First-principles data

a shorted capacitor of polar (Pca21) Hf0.5Zr0.5O2 (001) between O-ended RuO2(100) electrodes (8 cation planes thick, ordered alloy, rutile RuO2 strained to fit the film, abrupt single-domain model, polarization counted from cubic fluorite, polarized from bottom to top, with one O vacancy in the outermost layer at the top interface, one per 79 Å², neutral cell) was studied in PBEsol with a finer k-mesh on r2SCAN+rVV10 geometries (remark: not checked against measurements; an energy is sensitive to spin; the film became distorted at an interface), where its E_f(vacancy) (vs. O2 at 0 K, uncorrected) equals 2.84 eV.
Within r2SCAN+rVV10, the reaction Hf(MeCp)2Me(OMe) → C14H19HfO* + H* (by C-H scission; Hf(MeCp)2Me(OMe) = methoxo(methyl)bis(methylcyclopentadienyl)hafnium) at a full inhibitor layer of ethanol (bound by EtOH → C2H5O* + ½ H2; 6.7 per nm²), less one molecule per cell, on bare W(110) surface (cell footprint 1.48 nm²) (remark: the reference layer relaxed to a lower form) is found to have a Bader charge on the reacting W atom in the transition state of 0.15 e, a Bader charge on the reacting C atom in the transition state of 0.53 e and a Bader charge on the reacting H atom in the transition state of -0.34 e.
The reaction O-[C3H9Si]* + InCp → O-In* + [C3H9Si]C5H5 (InCp = (cyclopentadienyl)indium) at a full inhibitor layer of (dimethylamino)trimethylsilane (bound by SiMe3(NMe2) + H* → SiC3H9* + C2H7N; 2.8 per nm²) on amorphous SiO2 surface with an OH density of 4.1 nm⁻² (lateral cell area 1.45 nm², under 10 Pa of gas) was studied in transition-state theory on optB88-vdW//r2SCAN+rVV10 (remark: not checked against measurements; one patch of a glass that a learned potential made; the slab has a lower form; with estimated vibrations), where its decadic logarithm of the rate coefficient in s⁻¹ for reaction out of the adsorbed state at 250 °C equals -9.5.
Within LAK, ZrRu3C (No. 221) (r²SCAN geometry) is found to have a ρλ at constant λ of 17.1 ×10⁻¹⁶ Ω m².
thermal atomic layer deposition of rhodium on the Rh(111) surface from Rh(Me-amd)(CO)2 and (CH3)3CNH2 (doses: 10 Pa for 2 s then 100 Pa for 10 s, with 5 s purges, Me-amd: N,N'-dimethylacetamidinate) was studied in a mean-field microkinetic model on RPBE//rev-vdW-DF2 (worse than guessing on published processes) (remark: this model missed its lab check; the model has no sink for the precursor's carbon, so any that stays limits growth; self-limited growth, with solid C favoured; growth that counts as self-limited may still rise with the dose), where its net per-cycle Rh growth at 200 °C equals 6.2 atoms/nm², its net per-cycle Rh growth at 300 °C equals 2.5 atoms/nm² and its net per-cycle Rh growth at 400 °C equals 3.5 atoms/nm².
Within r2SCAN+rVV10, a polar o-phase (Pca21) ZrO2 (111) film with 5 layers of metal ions and vacuum on both sides (polar axis along c, 2 H2O adsorbed on each surface per 46 Å² cell) (remark: not checked against measurements; it may have no barrier to the lower form; only metastable) is found to have an average bond length in cation layer 1 from the positive polar surface of 2.118 Å, an average bond length in cation layer 2 from the positive polar surface of 2.128 Å, an average bond length in cation layer 3 from the positive polar surface of 2.134 Å, an average bond length in cation layer 4 from the positive polar surface of 2.135 Å and an average bond length in cation layer 5 from the positive polar surface of 2.134 Å.
the gas-phase reaction AsMeCl2 → AsCl2 + Me was studied in ωB97M(2)//PBE0-D3(BJ), where its bond dissociation energy at 298 K (as an enthalpy) equals 270.5 kJ/mol.
Within r2SCAN meta-GGA, an In atom (with a share of the trapped electrons; neighbours O at 2.06, 2.20, 2.27 and 2.54 Å; nearest metal In at 2.88 Å; 1.86 Å from the defect) at an O vacancy (charge 0; the missing O was bonded to 3 In; nearest metals In at 1.9 Å, In at 2.0 Å, In at 2.1 Å, Zn at 2.9 Å and Ga at 3.4 Å) in InGaZnO4 (amorphous, quench rate = 3 K/ps) (remark: not checked against measurements; a learned potential made the glass; with the core hole its sign may differ) is found to have an initial-state ΔBE(In 1s) vs. the In mean in the defect-free film of 0.54 eV and an initial-state In 1s core-level binding energy shift relative to the same atom in the defect-free structure of 0.27 eV.